Task: estimate the r²SCAN+rVV10 result for a free-standing Hf0.5Zr0.5O2 slab (parent phase: polar orthorhombic Pca21, orientation: (100), cation layers: 6) (polar axis: c, ordering: alternate Hf and Zr planes, adsorbate loading per face: 1 NH3 per 26 Å²) (remark: not checked against measurements).
Answer: surface formation energy (mean of both faces, relative to the crystal and free NH3 at 0 K) 1.02 J/m^2, E − E_ref (ref.: bulk monoclinic P21/c with isolated NH3 at 0 K) 309.8 meV per cation, parent-crystal ΔE vs. bulk monoclinic (P21/c) 38.7 meV per cation and [E(slab + n NH3) − E(bare slab) − n E(NH3)]/n -1.356 eV

Q: What does r²SCAN+rVV10//rev-vdW-DF2 give for the reaction Ir(EtCp)(chd)* → Ir(cyclo[C(CHCH3)CHCHCHCH])(chd)* + H* on Ir(111) (chd: 1,3-cyclohexadiene) (remark: the same calculation in rev-vdW-DF2 missed its lab check)?
A: The activation energy (E_a) relative to the adsorbed reactant state is 0.62 eV and the E_a,app (from the gas-phase reactant) is -1.09 eV.